DFT results

digallium trisulfide [Imm2, No. 44] by DD-RSH-CAM with spin-orbit coupling -> theoretical difference between the lowest direct and fundamental band gaps (E_dir − Eg) in DD-RSH-CAM 0.13 eV
K2NiF4-type barium orthoplumbate by DD-RSH-CAM with spin-orbit coupling -> theoretical difference between the lowest direct and fundamental band gaps (E_dir − Eg) in DD-RSH-CAM 0.79 eV
TlYTe2 [R-3m, No. 166] by DD-RSH-CAM with spin-orbit coupling -> theoretical difference between the lowest direct and fundamental band gaps (E_dir − Eg) in DD-RSH-CAM 0.86 eV
CuZnPS4 [I-4, No. 82] by DD-RSH-CAM with spin-orbit coupling -> theoretical difference between the lowest direct and fundamental band gaps (E_dir − Eg) in DD-RSH-CAM 0.19 eV